Calculated properties

With DFT (LDA), we obtain for Ti$_{6}$InSn$_{2}$ in P-62m, no. 189 a ΔH$_{f}$ of -0.23 eV/atom.
Calculations on CaCO$_{3}$ in Imm2, no. 44 with SevenNet-0 (machine-learned potential) yield a ΔH$_{f}$ of -2.27 eV/atom. Measurements on CaCO3 (phase not stated) find a formation enthalpy of -1207.1 kJ/mol (298 K, polymorph not named, listed separately from calcite).
Calculations on ZrZnGa$_{2}$ in P4/mmm, no. 123 with DFT-r2SCAN yield a ΔH$_{f}$ of -0.53 eV/atom.
With rev-vdW-DF2, we obtain for Co$_{2}$Fe$_{3}$ in C2/m, no. 12 (remark: doubtful: it includes the strain energy of another functional's geometry) a ΔH$_{f}$ of 0.01 eV/atom.
With revTPSS, we obtain for In$_{4}$AlSb$_{5}$ in I-4m2, no. 119 a ΔH$_{f}$ of -0.03 eV/atom.
Calculations on Ta$_{2}$S$_{5}$ in Cmmm, no. 65 with SevenNet-0 (machine-learned potential) (remark: doubtful: it relaxed to a cell whose proportions differ from the given one's by over 8%) yield a ΔH$_{f}$ of -0.72 eV/atom.
Calculations on Sr$_{4}$Y$_{3}$Sc$_{5}$O$_{16}$ in Pm, no. 6 with DFT-r2SCAN yield a ΔH$_{f}$ of -3.63 eV/atom.
With vdW-DF3-opt2, we obtain for Au$_{2}$Ga$_{2}$Te$_{3}$Se in C2, no. 5 a ΔH$_{f}$ of -0.17 eV/atom.
Calculations on CaCu$_{4}$Sb$_{2}$ in R-3m, no. 166 with DFT-PBEsol yield a ΔH$_{f}$ of -0.25 eV/atom.
Calculations on In$_{4}$N$_{3}$P in I-42m, no. 121 with SCAN (remark: doubtful: it includes the strain energy of another functional's geometry) yield a ΔH$_{f}$ of -0.05 eV/atom.
Calculations on CaRuCdH6 in Cm with RPA@r2SCAN yield a ΔH$_{f}$ of -0.29 eV/atom.
With RPA@r2SCAN, we obtain for ScAgIn$_{2}$ in Fm-3m, no. 225 a ΔH$_{f}$ of -0.18 eV/atom.
Calculations on Fr$_{2}$ZnH$_{4}$ in I4/mmm, no. 139 with DFT-r2SCAN yield a ΔH$_{f}$ of -0.12 eV/atom.
With rVV10, we obtain for Sn$_{2}$PtSe$_{5}$S in Cm, no. 8 a ΔH$_{f}$ of -0.37 eV/atom.
With rSCAN, we obtain for Ba$_{2}$AlAsO$_{6}$ in Fm-3m, no. 225 a ΔH$_{f}$ of -2.59 eV/atom.
With MS2, we obtain for MgNi in P4/mmm, no. 123 a ΔH$_{f}$ of -0.07 eV/atom.
Calculations on ZrTiSe$_{2}$Te$_{2}$ in P2/m, no. 10 with vdW-DF3-opt2 yield a ΔH$_{f}$ of -1.02 eV/atom.
Calculations on LiGaSe$_{2}$ in P-4m2, no. 115 with DFT-HSE06 yield a ΔH$_{f}$ of -1.02 eV/atom.
Calculations on Co$_{4}$HfTiSi$_{4}$ in Cmmm, no. 65 with r2SCAN+rVV10 yield a ΔH$_{f}$ of -0.64 eV/atom.
Calculations on Ta$_{3}$AlB$_{8}$ in P6/mmm, no. 191 with DFT-PBEsol yield a ΔH$_{f}$ of -0.54 eV/atom.
With PET-OMAD-S (machine-learned potential), we obtain for Ga$_{4}$Al$_{2}$N$_{3}$P$_{3}$ in P3m1, no. 156 a ΔH$_{f}$ of -0.48 eV/atom.
Calculations on Cd4N2BrI in R-3m with optB88-vdW yield a ΔH$_{f}$ of 0.00 eV/atom.
With DFT (LDA), we obtain for HfFeIrZn in F-43m, no. 216 a ΔH$_{f}$ of -0.40 eV/atom.
Calculations on Au2AgSn2 in P3m1 with DFT-PBEsol yield a ΔH$_{f}$ of -0.08 eV/atom.
With SevenNet-0 (machine-learned potential), we obtain for ScCu$_{2}$Si$_{2}$ in I4/mmm, no. 139 a ΔH$_{f}$ of -0.52 eV/atom.
Calculations on Rb$_{4}$TlF$_{5}$ in I4, no. 79 with DFT-PBEsol yield a ΔH$_{f}$ of -2.46 eV/atom.
With SOGGA, we obtain for Cu$_{5}$Mg in R32, no. 155 a ΔH$_{f}$ of 0.00 eV/atom.
With DFT-r2SCAN, we obtain for Lu$_{3}$ScB$_{8}$ in P6/mmm, no. 191 a ΔH$_{f}$ of -0.81 eV/atom.
Calculations on TaV$_{2}$C$_{3}$ in P-6m2, no. 187 with DFT-PBEsol yield a ΔH$_{f}$ of -0.15 eV/atom.
With rVV10, we obtain for YSc$_{3}$S$_{6}$ in Cm, no. 8 a ΔH$_{f}$ of -2.05 eV/atom.
Calculations on Co$_{2}$NiIn$_{2}$ in R3m, no. 160 with PET-OMat-S (machine-learned potential) yield a ΔH$_{f}$ of 0.19 eV/atom.
Calculations on CdYAuGa in F-43m, no. 216 with rSCAN yield a ΔH$_{f}$ of -0.57 eV/atom.